Benchmark for HoCo4B (P6/mmm)

### Lattice constant c
| source | value | notes |
|---|---|---|
| lab | 6.873 Å | CeCo4B type, 298 K |
| PBE | 6.817 Å | calculated |

### Lattice constant a
| source | value | notes |
|---|---|---|
| lab | 4.978 Å | CeCo4B type, 298 K |
| PBE | 4.993 Å | calculated |